Calculated properties

Calculations on PbGe3SSeTe2 (Pmm2, no. 25) with optB88-vdW (remark: doubtful: it includes the strain energy of another functional's geometry) yield an E_mix (ref. Pb4SSeTe2 and Ge4SSeTe2, both Pmm2) of 3.733 meV per atom.